Computed values

DFT (LDA) run on Ge13Si [#146], neutral germanium vacancy (site 2 of 5), supercell of 42 atoms, under silicon-rich conditions (remark: doubtful: it includes the strain energy of another functional's geometry) finished: energy of formation = 2.92 eV
MACE-MPA-0 (machine-learned potential) run on MgPd2Au5 [#55], neutral magnesium antisite on the palladium site, supercell size: 32 atoms, reference: pure elements finished: energy of formation = -0.78 eV
BLYP run on Nb4AuZnC2 [#187], neutral zinc vacancy, supercell size: 32 atoms, reference: pure elements (remark: doubtful: it includes the strain energy of another functional's geometry) finished: energy of formation = 1.81 eV
vdW-DF2 run on SrClBr [P4/nmm], neutral Br-on-Cl antisite, 24-atom cell, from the pure elements (remark: doubtful: it includes the strain energy of another functional's geometry) finished: energy of formation = 0.67 eV